Simulation summary

HSE06 predicts that a C dangling bond (backed by three Si) with N in place of the C near the interface of Al2O3 on 4H-SiC(0001) (1.1 Å into the 4H-SiC from interface 2, the C face, (000-1), of 4H-SiC against Al2O3) (remark: one site in one model; not checked against measurements) has a passivation reaction energy (negative if exothermic) exchanging atoms with N2 molecules and graphite (Fermi level at mid-gap of 4H-SiC) of -3.01 eV.